H_i near the o-HfO<sub>2</sub>(100)/a-SiO<sub>2</sub> interface, at a depth of 4.0 Å inside orthorhombic HfO<sub>2</sub> measured from interface 2, with 1 O bond(s) in the +1 charge state and 3 Hf bond(s) in the -2 charge state; HSE (remark: one site in one model; a metastable level; the H stays a proton, with its electrons on the stack's own atoms; this method missed its lab check; includes rebonding); vertical 0 → +1 transition level above the valence band maximum of orthorhombic HfO<sub>2</sub>: 3.89 eV; E<sub>relax</sub> after vertical transition (0 → +1): 1.33 eV; total mass-weighted displacement, +1/0: 3.8 amu^½ Å